- orthorhombic Ag2CuMg (Pmm2): DFT-r2SCAN mean atomic volume 16.1 Å^3/atom
- YLuTi2N2O4 (C2): MACE-MPA-0 (machine-learned potential) mean atomic volume 11.7 Å^3/atom
- gamma′-Ni3Al (Pm-3m): PET-OMat-S (machine-learned potential) mean atomic volume 11.2 Å^3/atom
- cubic GaSb, +2% biaxial strain in the (001) plane: M06-SX mean atomic volume 29.1 Å^3/atom